DFT results

Within DFT (LDA), P_{Se} (site 3 of 4) in trigonal ordered W0.75Mo0.25SeTe (#156) (1 in 12) (remark: doubtful: it includes the strain energy of another functional's geometry) is found to have a ΔE_sub of 0.8 eV.
Within DFT-r2SCAN, Ga_{C} in trigonal Cs2PdC2 (#164) (1 in 12) is found to have a ΔE_sub of 2.8 eV.
Within DFT-PBEsol, Ga substituting for Zn in MgZnO2 (R-3m) (1 in 7) is found to have a ΔE_sub of 1.2 eV.
Ba_{La} in tetragonal CeLaFe2Si2 (#99) (1 in 4) was studied in MACE-MPA-0 (machine-learned potential), where its ΔE_sub equals 1.4 eV.
Cd_{Ga} (site 1 of 2) in monoclinic ordered Ga0.4Al0.6As0.8Sb0.2 (#8) (1 in 6) was studied in MACE-MPA-0 (machine-learned potential), where its ΔE_sub equals 0.6 eV.
Within PET-MAD-S 1.6 (machine-learned potential), Ta_{W} in orthorhombic RuWO5 (#51) (1 in 4) is found to have a ΔE_sub of -2.5 eV.
Sb_{Sn} in antiperovskite Sr3SnO (#221) (1 in 7) was studied in PET-OMat-S (machine-learned potential), where its ΔE_sub equals -0.5 eV.
F_{O} (4-fold site) in orthorhombic Na4SeSO8 (#22) (1 in 16) was studied in r2SCAN+D3(BJ)-ATM (remark: doubtful: it includes the strain energy of another functional's geometry), where its ΔE_sub equals -0.3 eV.